ωB97X-D3(BJ) run on intermediate of the gas-phase ligand exchange AlH(CH3CH(CH3)O)(CH3) + AlH3 → AlH2(CH3CH(CH3)O) + AlH2(CH3), singlet state, old and new bonds both present finished: Al–C separation for the bond created by the reaction = 2.11 Å, MBO of the Al–C bond that forms in the reaction = 0.63
ωB97X-D3(BJ) run on homogeneous gas reaction AlH(CH3)2 + SiHCl → AlH(SiHClCH3)(CH3) (bond insertion) finished: distance between the Al and C atoms of the reacting bond in the first reactant = 1.95 Å, BO_Mayer(Al–C) of the reacting bond in reactant 1 = 1.06, net charge on the Al atom in reactant 1 by Hirshfeld partitioning = 0.55 e
ωB97X-D3(BJ) run on product complex of the gas-phase ligand exchange Al(CH3)2Cl + Al(N(CH3)2)3 → Al(N(CH3)2)(CH3)Cl + Al(N(CH3)2)2(CH3), singlet spin state finished: length of the Al–C bond that is cleaved in the reaction = 4.27 Å, MBO of the Al–C bond that breaks in the reaction = 0.00, length of the Al–N bond that is cleaved in the reaction = 1.98 Å, MBO of the Al–N bond that breaks in the reaction = 0.63, Al–N separation for the bond created by the reaction = 1.94 Å, MBO of the Al–N bond that forms in the reaction = 0.67
ωB97X-D3(BJ) run on first-order saddle point on the gas-phase protolysis pathway from Al(CH3)2Cl + HBr to Al(CH3)BrCl + CH4, singlet pathway finished: breaking Al–C bond length = 2.02 Å, Mayer bond order of the scissile aluminum–carbon bond = 0.86, breaking H–Br bond length = 1.56 Å, Mayer bond order of the scissile hydrogen–bromine bond = 0.65, forming Al–Br bond length = 2.61 Å, forming-bond Al-Br Mayer BO = 0.46
ωB97X-D3(BJ) run on transition state of the gas-phase ligand exchange MoH2(EtCp)2 + AlH3 → MoH3(EtCp) + AlH2(EtCp), along the triplet reaction path finished: forming Al–C bond length = 3.02 Å, forming-bond Al-C Mayer BO = 0.18
ωB97X-D3(BJ) run on metathesis reaction Al(C2H5)F2 + Zn(C2H5)2 → Al(C2H5)2F + Zn(C2H5)F in the gas phase finished: length of the newly formed Al–C bond in the first product = 1.95 Å, first-product Mayer bond order for the newly created Al–C bond = 1.05, charge on Al in the first product from Hirshfeld population analysis = 0.63 e, r_Zn–F (new bond in product 2) = 1.76 Å, Zn-F Mayer BO (bond formed, product 2) = 0.79, q_Hirshfeld(Zn) in product 2 = 0.56 e